Simulation summary

When AuF<sub>6</sub>Fe (space group R-3) is calculated with N12-SX, the largest local magnetic moment (spin contribution) is 4.149 Bohr magnetons.
We ran HSE06 on O<sub>6</sub>TaTiV (space group P4<sub>2</sub>nm) and found that its largest local magnetic moment (spin contribution) is 1.638 Bohr magnetons.